Calculated properties

compound, space group, case, method, remark, result
BaRu4P3, P4/mmm, -, r²SCAN, -, computed band gap 0.00 eV
kesterite-type Cu2ZnSiSe4, -, -, r²SCAN, -, shear modulus of elasticity 32 GPa; E-modulus 83 GPa
Sc6Ti21C26, Fm-3m, -, GGA-PBEsol, the magnetic order is undecided, net magnetic moment μ 0.02 Bohr magnetons per atom
Ti8Ta24CuHg7, P4mm, -, r²SCAN, -, average volume per atom 18.0 Å³/atom
1T-VS2, -, -, r2SCAN+rVV10, -, energy barrier for interlayer sliding 3.08 meV Å⁻²; interlayer sliding barrier (at the harder gap if there are two) 3.08 meV Å⁻²
La4Ni2ThTe8, I-4, -, HSE, -, computed min. direct gap 1.24 eV
full-Heusler LiIrGa2, -, -, r²SCAN, -, net magnetic moment μ 0.00 Bohr magnetons per atom
K2Ni4CuSn3, I4/mmm, -, r2SCAN+rVV10, -, shear modulus of elasticity 10 GPa; E-modulus 26 GPa
Sr2NiF6, Pbca, -, r2SCAN+U+rVV10, -, maximum local moment m_max 1.72 μ_B; μ_0M 0.00 T; min(E_non-FM) − E_FM -25 meV per magnetic atom
MgAl2GeO6, R3, compare: mixture, BEEF-vdW, -, BEEF-vdW formation energy -2.535 eV per atom; formation energy uncertainty from the BEEF-vdW ensemble 0.308 eV per atom; ensemble uncertainty of the reaction energy for formation from the competing phases 14 meV atom⁻¹; fraction of the ensemble in which it is lower in energy than the mixture of competing phases 0.00 %
Co2NiGe7, I4/mmm, -, r²SCAN, -, B_0 127 GPa
Ca3OBr6, P-3, -, r2SCAN+rVV10, -, average volume per atom 29.9 Å³/atom
(10-14)-oriented MgIn2N2 surface, R-3m, -, r²SCAN, -, E_vac − E_VBM 4.07 eV
Cs2Sc2Te3S, P3m1, -, HSE, -, computed min. direct gap 1.90 eV; computed band gap with SOC 0.92 eV
K2HfO3, Cmcm, interstitial He, r²SCAN, -, change in the cell's net magnetic moment due to a single helium interstitial 0.00 μ_B
Sr5In, Cmcm, -, r²SCAN, -, mass per unit volume 3.13 g/cm3; formation energy with respect to competing phases 25 meV atom⁻¹; cohesive energy per atom 2.10 eV per atom; total DOS at the Fermi energy 0.64 per eV per atom
In2SbSe2, P-3m1, -, r2SCAN+rVV10, -, average volume per atom 30.9 Å³/atom
La2Y7HgN9, P4/mmm, -, r²SCAN, -, shear modulus of elasticity 48 GPa; E-modulus 121 GPa
Sc2Sn2Ta2N3, P-3m1, -, r²SCAN, -, formation energy per atom -1.20 eV per atom
Ge3SiO8, P3_121, -, r²SCAN, -, formation energy per atom -2.07 eV per atom
Ta6NiOs, Pm-3, -, r²SCAN, -, shear modulus of elasticity 113 GPa; E-modulus 292 GPa
Cs2NaTaSe4, Fddd, -, r2SCAN+rVV10, -, average volume per atom 37.4 Å³/atom
Hg2Ta2O7, P3_121, -, r²SCAN, -, formation energy per atom -2.11 eV per atom
KCa4P2I3, R-3m, point defect Te_I, "r2SCAN, against HSE06's band edges", -, "acceptor ionization energy ΔE_A from the valence band edge 0.30 eV; deepest defect transition level, from the nearer of the VBM and CBM 0.30 eV"